First-principles data

Al4Pt3Co (R3)
functional: PET-OMat-S (machine-learned potential)
atomic volume: 14.2 Å^3/atom